DFT results

According to HSE06 ΔSCF on r2SCAN+rVV10 geometries, an N atom (in C9H17N2Zr; bonded to 2 C and Zr; accepting an H bond from N; one of 2 alike) of the adsorbed product of the step N-H* + ZrCp(NMe2)3 → N-Zr(C5H5)(NMe2)2* + HNMe2 on (10-10) surface of AlN with one NH2 group bound to each outermost aluminum atom and one hydrogen atom to each outermost nitrogen atom (coverage 1.08 per nm²) (remark: not checked against measurements; the product may have lower forms) has a ΔEB N 1s relative to ZrCp(NMe2)3 in the gas phase, N with 2 C and Zr neighbours, averaged over 3 atoms of -1.51 eV.